Calculated properties

Task: estimate the r²SCAN result for the (110) surface of Zr4CoGa in P4/mcc (9.2 Å film).
Answer: density of states within about 0.2 eV of the Fermi level 1.065 states/eV per atom